Calculated properties

| Compound | Space group | Method | Result |
|---|---|---|---|
| Ba2NiTeO6 | R-3m | r2SCAN+U | per-atom electron population of the occupied Ba(5p) states 5.9; occupied Ba 5p band center relative to the valence band maximum -10.63 eV; per-atom electron population of the occupied Ni(3d) states 8.2; occupied Ni 3d band center relative to the valence band maximum -2.69 eV; per-atom electron population of the occupied Te(5s) states 0.7; occupied Te 5s band center relative to the valence band maximum -9.10 eV |
| Mg2PdCuGa4 | Amm2 | r2SCAN | per-atom electron population of the occupied Ga(4p) states 2.6; occupied Ga 4p band center relative to the Fermi level -3.55 eV |